MgCdZn2S4 in P3m1 by PET-OMat-S (machine-learned potential) => volume 22.4 Å³ per atom
CdZnAl4O8 in F-43m by LAK (remark: doubtful: it includes the strain energy of another functional's geometry) => formation energy -2.83 eV per atom